Computed values

amorphous Si40C44H60 (SiC:H, [H] = 42 at.%), reaction Si-CH3 + HBr → Si-Br + CH4 of one molecule with one Si-CH3 bond, at one 1.87 Å bond picked for a low transition state, with the attacked Si bonded to 1 H and 3 C, and the leaving C to 3 H and 1 Si at angles of 107°, 112° and 114° to the bond
functional: r²SCAN+rVV10
remark: this method missed its lab check on reaction energies; the glass is a bond-switching model
reaction free energy (25 °C, 1 bar of each gas, by-product in the gas phase): -1.13 eV
reaction free energy (400 °C, 1 bar of each gas, by-product in the gas phase): -1.09 eV
reaction free energy (900 °C, 1 bar of each gas, by-product in the gas phase): -1.01 eV